Calculated properties

[r2SCAN+rVV10] trigonal BrCrSe (P3m1, trigonal): Cr–Se nearest-neighbor distance = 2.48 angstrom, Cr–Br nearest-neighbor distance = 2.61 angstrom
[r2SCAN] monoclinic Ag₂NSr₆ (P2₁/c, monoclinic): Sr–N nearest-neighbor distance = 2.59 angstrom, Sr–Ag nearest-neighbor distance = 3.23 angstrom
[r2SCAN+rVV10] monoclinic LiPaSe₄Tl₂ (P2/m, monoclinic): Pa–Se nearest-neighbor distance = 2.68 angstrom, Li–Se nearest-neighbor distance = 2.75 angstrom, Tl–Se nearest-neighbor distance = 3.24 angstrom
[r2SCAN] C15 Laves phase BaPd₂: nearest-neighbour Pd–Pd distance = 2.83 angstrom, Ba–Pd nearest-neighbor distance = 3.32 angstrom
[r2SCAN] Y8CuAl2 (C2/m): Y–Cu nearest-neighbor distance = 2.89 angstrom, Y–Al nearest-neighbor distance = 3.08 angstrom
[r2SCAN+rVV10] trigonal CaCl₆KPu (P-31c, trigonal): Ca–Cl nearest-neighbor distance = 2.73 angstrom, Pu–Cl nearest-neighbor distance = 2.73 angstrom, K–Cl nearest-neighbor distance = 3.10 angstrom
[r2SCAN] tetragonal Ga₅Ir₄Pd (P4/mmm, tetragonal): Ir–Ga nearest-neighbor distance = 2.62 angstrom, Pd–Ga nearest-neighbor distance = 2.70 angstrom
[r2SCAN+rVV10] hexagonal Te₄Zr₃ (P6₃/m, hexagonal): Zr–Te nearest-neighbor distance = 2.89 angstrom
[r2SCAN] rhombohedral AsCeNZn (R-3m, rhombohedral): Ce–N nearest-neighbor distance = 2.24 angstrom, Zn–As nearest-neighbor distance = 2.45 angstrom
[r2SCAN] orthorhombic Hf₂Sc₃Zn₃ (Immm, orthorhombic): Sc–Zn nearest-neighbor distance = 2.79 angstrom, Hf–Zn nearest-neighbor distance = 2.84 angstrom
[r2SCAN] hexagonal AgIn₃PdPtY₃ (P-6, hexagonal): Ag–In nearest-neighbor distance = 2.82 angstrom, Pd–In nearest-neighbor distance = 2.86 angstrom, Pt–In nearest-neighbor distance = 2.93 angstrom, Y–Pt nearest-neighbor distance = 2.98 angstrom
[r2SCAN] hexagonal AuLi₁₀N₃ (P-6m2, hexagonal): Li–N nearest-neighbor distance = 1.91 angstrom, Li–Au nearest-neighbor distance = 2.85 angstrom